Simulation summary

Formula, Symmetry, System, Method, Distance of the primary knock-on atom (PKA) from its initial position at 2.17 fs [Å], Distance of the primary knock-on atom (PKA) from its initial position at 3.01 fs [Å], Distance of the primary knock-on atom (PKA) from its initial position at 4.45 fs [Å], Distance of the primary knock-on atom (PKA) from its initial position at 7.01 fs [Å], Distance of the primary knock-on atom (PKA) from its initial position at 10.07 fs [Å], Distance of the primary knock-on atom (PKA) from its initial position at 15.35 fs [Å]
BN, F-43m, "B primary knock-on atom (PKA), 184-atom simulation box at 0 K, one trajectory at recoil energy 97.2 eV, 4 bonded N neighbours, knock-on along [-1 0.15 0.55] at 46° to the direction towards one of them, N atom 2.9 Å forward along the recoil axis and 0.7 Å off it", r²SCAN molecular dynamics, 0.89, 1.21, 1.76, 2.50, 2.82, 3.29